crystal  case  theory  result
free pair of neutral neon and ruthenium atoms  spin-polarized (unrestricted), lowest state found  scalar-relativistic r²SCAN  S² expectation value at an internuclear distance of 1.8 Å 6.00; S² expectation value at an internuclear distance of 2 Å 6.00; S² expectation value at an internuclear distance of 2.2 Å 6.00; S² expectation value at an internuclear distance of 2.4 Å 6.00; S² expectation value at an internuclear distance of 2.6 Å 6.00; S² expectation value at an internuclear distance of 2.8 Å 6.00
an isolated pair of neutral I and W atoms  lowest electronic state found, spin-unrestricted  scalar-relativistic r²SCAN  S² expectation value at an internuclear distance of 0.9 Å 0.76; S² expectation value at an internuclear distance of 1 Å 0.76; S² expectation value at an internuclear distance of 1.1 Å 0.76; S² expectation value at an internuclear distance of 1.2 Å 0.77; S² expectation value at an internuclear distance of 1.3 Å 0.75; S² expectation value at an internuclear distance of 1.4 Å 0.76
free pair of neutral zinc and lanthanum atoms  spin-polarized (unrestricted), lowest state found  scalar-relativistic r²SCAN  S² expectation value at an internuclear distance of 0.7 Å 3.76; S² expectation value at an internuclear distance of 0.8 Å 3.79; S² expectation value at an internuclear distance of 0.9 Å 0.77; S² expectation value at an internuclear distance of 1 Å 0.77; S² expectation value at an internuclear distance of 1.1 Å 0.77; S² expectation value at an internuclear distance of 1.2 Å 0.77
an isolated pair of neutral Li and Mn atoms  lowest electronic state found, spin-unrestricted  scalar-relativistic r²SCAN  S² expectation value at an internuclear distance of 2.2 Å 6.56; S² expectation value at an internuclear distance of 2.4 Å 6.65
an isolated pair of neutral Fe and Rb atoms  lowest electronic state found, spin-unrestricted  scalar-relativistic r²SCAN  S² expectation value at an internuclear distance of 0.6 Å 0.75; S² expectation value at an internuclear distance of 0.7 Å 0.75; S² expectation value at an internuclear distance of 0.8 Å 0.76; S² expectation value at an internuclear distance of 0.9 Å 0.75; S² expectation value at an internuclear distance of 1 Å 0.75; S² expectation value at an internuclear distance of 1.1 Å 0.75
free pair of neutral lithium and cesium atoms  spin-polarized (unrestricted), lowest state found  scalar-relativistic r²SCAN  S² expectation value at an internuclear distance of 1.4 Å 2.00; S² expectation value at an internuclear distance of 1.5 Å 2.00; S² expectation value at an internuclear distance of 1.6 Å 2.00; S² expectation value at an internuclear distance of 1.8 Å 2.00; S² expectation value at an internuclear distance of 2 Å 2.00; S² expectation value at an internuclear distance of 2.2 Å 0.19
free pair of neutral hydrogen and osmium atoms  spin-polarized (unrestricted), lowest state found  scalar-relativistic r²SCAN  S² expectation value at an internuclear distance of 1.3 Å 3.76
free pair of neutral xenon and gold atoms  spin-polarized (unrestricted), lowest state found  scalar-relativistic r²SCAN  S² expectation value at an internuclear distance of 0.9 Å 1.23; S² expectation value at an internuclear distance of 1 Å 0.76; S² expectation value at an internuclear distance of 1.1 Å 0.75; S² expectation value at an internuclear distance of 1.2 Å 0.75; S² expectation value at an internuclear distance of 1.3 Å 0.75; S² expectation value at an internuclear distance of 1.4 Å 0.75
free pair of neutral bromine and hafnium atoms  spin-polarized (unrestricted), lowest state found  scalar-relativistic r²SCAN  S² expectation value at an internuclear distance of 1.4 Å 0.76; S² expectation value at an internuclear distance of 1.5 Å 0.76; S² expectation value at an internuclear distance of 1.6 Å 0.76; S² expectation value at an internuclear distance of 1.8 Å 0.78; S² expectation value at an internuclear distance of 2 Å 0.82; S² expectation value at an internuclear distance of 2.2 Å 0.88
free pair of neutral fluorine and indium atoms  spin-polarized (unrestricted), lowest state found  scalar-relativistic r²SCAN  S² expectation value at an internuclear distance of 0.5 Å 2.02; S² expectation value at an internuclear distance of 0.6 Å 2.01; S² expectation value at an internuclear distance of 0.7 Å 2.02; S² expectation value at an internuclear distance of 0.8 Å 2.02; S² expectation value at an internuclear distance of 0.9 Å 2.01; S² expectation value at an internuclear distance of 1 Å 2.00
free pair of neutral oxygen and xenon atoms  spin-polarized (unrestricted), lowest state found  scalar-relativistic r²SCAN  S² expectation value at an internuclear distance of 0.2 Å 2.00; S² expectation value at an internuclear distance of 0.25 Å 2.00; S² expectation value at an internuclear distance of 0.3 Å 0.00; S² expectation value at an internuclear distance of 0.35 Å 0.00; S² expectation value at an internuclear distance of 0.4 Å 0.00; S² expectation value at an internuclear distance of 0.45 Å 0.00
free pair of neutral tungsten and mercury atoms  spin-polarized (unrestricted), lowest state found  scalar-relativistic r²SCAN  S² expectation value at an internuclear distance of 1 Å 6.01; S² expectation value at an internuclear distance of 1.1 Å 6.01; S² expectation value at an internuclear distance of 1.2 Å 6.01; S² expectation value at an internuclear distance of 1.3 Å 6.01; S² expectation value at an internuclear distance of 1.4 Å 6.01; S² expectation value at an internuclear distance of 1.5 Å 6.13